First-principles data

polar Pca2₁ HfO2 with cation-site fractions of 3.12% Sc and 3.12% V, stress-free, one SQS (Hf30ScVO64), homogeneous switching, polar layers become spacers and spacers become polar by LDA (remark: the same calculation in r2SCAN+rVV10 missed its lab check; another path to the same state is lower; real films switch at far lower fields) → intrinsic coercive field from the maximum slope of the switching path, forward 19.2 MV/cm, E_c,int from the path's maximum slope, backward direction 19.6 MV/cm
polar Pca2₁ ZrO2 with cation-site fractions of 3.12% Sc and 3.12% V, stress-free, one SQS (Zr30ScVO64), homogeneous switching, polar layers become spacers and spacers become polar by r2SCAN+rVV10 (remark: this method missed its lab check; real films switch at far lower fields) → intrinsic coercive field from the maximum slope of the switching path, forward 8.6 MV/cm, E_c,int from the path's maximum slope, backward direction 8.5 MV/cm
polar orthorhombic HfO2 (space group 29) with cation-site Ho at 6.25% and compensating O vacancies on 1.56% of the O sublattice, zero stress, single Hf30Ho2O63 SQS, homogeneous polarization switching via the tetragonal phase by LDA (remark: the same calculation in r2SCAN+rVV10 missed its lab check; the tetragonal structure is distorted; real films switch at far lower fields) → intrinsic coercive field from the maximum slope of the switching path, forward 16.9 MV/cm, E_c,int from the path's maximum slope, backward direction 12.3 MV/cm
polar Pca2₁ phase of ZrO2 with 12.5 cat.% Ti, biaxially strained (0%) (111) film, single Zr28Ti4O64 SQS, coherent polarization reversal by exchange of the polar and nonpolar spacer layers by r2SCAN+rVV10 (remark: this method missed its lab check; real films switch at far lower fields) → intrinsic coercive field from the maximum slope of the switching path, forward 7.7 MV/cm, E_c,int from the path's maximum slope, backward direction 7.6 MV/cm
polar orthorhombic Hf0.5Zr0.5O2 (space group 29) with cation-site Er at 6.25% and compensating O vacancies on 1.56% of the O sublattice, (111) film, +2% biaxial strain, Hf15Zr15Er2O63 SQS cell, homogeneous polarization switching via the tetragonal phase by r2SCAN+rVV10 (remark: this method missed its lab check; real films switch at far lower fields) → intrinsic coercive field from the maximum slope of the switching path, forward 7.5 MV/cm, E_c,int from the path's maximum slope, backward direction 7.0 MV/cm
Gd-doped wurtzite GaN with Gd on 33.3% of cation sites, (0001)-oriented film at +3% epitaxial strain, biaxial, one Ga32Gd16N48 special quasirandom structure, uniform switching through the hexagonal layered (h-BN-type) phase by LDA (remark: the same calculation in r2SCAN+rVV10 missed its lab check; real films switch at far lower fields) → intrinsic coercive field from the maximum slope of the switching path, forward 22.5 MV/cm, E_c,int from the path's maximum slope, backward direction 22.7 MV/cm
wurtzite AlN with Be on 12.5% of the cation sites and Ti on 12.5% of the cation sites, stress-free, one quasi-random Al36Be6Ti6N48 cell, uniform polarization reversal through the layered hexagonal structure by r2SCAN (remark: the same calculation in r2SCAN+rVV10 missed its lab check; real films switch at far lower fields) → intrinsic coercive field from the maximum slope of the switching path, forward 19.5 MV/cm, E_c,int from the path's maximum slope, backward direction 19.8 MV/cm
polar orthorhombic ZrO2 (space group 29) with cation-site In at 6.25% and compensating O vacancies on 1.56% of the O sublattice, +2% biaxially strained (001) film, disorder represented by a single Zr30In2O63 SQS, concerted polarization flip via Pbcm as the oxygens pass between cations from one side of their plane to the other by PBEsol (remark: the same calculation in r2SCAN+rVV10 missed its lab check; real films switch at far lower fields) → intrinsic coercive field from the maximum slope of the switching path, forward 16.2 MV/cm, E_c,int from the path's maximum slope, backward direction 14.1 MV/cm